| Compound | Symmetry | System | Method | Remark | Result |
|---|---|---|---|---|---|
| BaAuSe3 | P21/m | - | r²SCAN+rVV10 | - | electric field gradient V$_{zz}$ at Au -28.1 ×10²¹ V/m²; gold electric field gradient (EFG) asymmetry parameter 0.81 |
| MnSbS$_2$Br | C2/m | - | DFT-r2SCAN | - | Curie–Weiss temperature -119 K |
| Fe2Co2Pt3 | Cmmm | - | r²SCAN + SOC | - | orbital contribution to the Fe magnetic moment with spins oriented along the a axis 0.071 μB; orbital contribution to the Co magnetic moment with spins oriented along the a axis 0.066 μB; μ$_{orb}$ of Fe (spins ∥ b) 0.078 μB; μ$_{orb}$ of Co (spins ∥ b) 0.066 μB |
| NiAg$_2$Rb$_3$F$_9$ | P$\bar{3}$m1 | - | DFT-HSE06 | - | calculated bandgap 0.31 eV |
| Pu2ScNa3Se6 | C2/m, monoclinic | - | r²SCAN+rVV10 shifted to the HSE06 gap | - | refractive index n (λ → ∞) 2.32; high-frequency dielectric constant 5.41; real refractive index (589 nm) 2.46; long-wavelength birefringence 0.232; birefringence at a wavelength of 589 nm 0.324; photon energy hν at the 1 per micron onset of direct absorption 2.82 eV |
| In$_2$Pt$_9$Ta | P4/mmm | - | DFT-r2SCAN | - | electric field gradient V$_{zz}$ at Ta -1.62 ×10²¹ V/m²; magnitude of the Ta quadrupole coupling constant 124 MHz; position of the highest-frequency peak in the tantalum NQR spectrum 26.6 MHz |
| SrGeTeO$_6$ | P312 | native oxygen interstitial | r²SCAN with HSE06 band edges | - | (0/2-) charge transition level above the VBM 4.17 eV; (0/2-) charge transition level below the CBM 0.96 eV |
| BiO$_4$I | Pca2$_1$ | lead substituting for bismuth, in equilibrium with the phases into which the crystal would decompose | r²SCAN+rVV10 with HSE06 band edges | further charges may be stable | E$_{form}$ (E$_F$ at midgap) 0.26 eV |